First-principles data

Ni2In-type MnFeGe [P6_3/mmc] | r2SCAN meta-GGA | absorptive part of the interband relative permittivity at 3 eV: 12 | absorptive part of the interband relative permittivity at 5 eV: 9.6